According to a learned potential, on a structure that the potential relaxed and DFT didn't, Be3As2 (space group I-42d) has a volume after relaxation with a machine-learning interatomic potential instead of DFT of 14.56 Å³ per atom, an E_f (MLIP energy and geometry, not DFT-relaxed) of -0.204 eV per atom and a MLIP energy above competing phases (MLIP-relaxed structure, no DFT relaxation) of -45 meV/atom. At the r²SCAN level, Pb2CdRh3La3 (space group Amm2) shows a density of 9.72 g/cm³, a formation energy ΔE_cp relative to the most competing phases of 20 meV/atom, an E_coh of 4.58 eV per atom and a DOS(E_F) of 0.65 per eV per atom.